Calculated properties

Q: What does r2SCAN give for Ti9GaAl2 in P4/mmm?
A: The real part ε1 of the complex permittivity for 633 nm light is -0.45 and the imaginary dielectric function ε2(633 nm) is 24.

Task: estimate the r2SCAN shifted to the HSE06 gap result for Ca3GaN3 in Cmce.
Answer: na(589 nm) 2.43, refractive index along the b axis at 589 nm 2.42 and refractive index along the c axis at 589 nm 2.36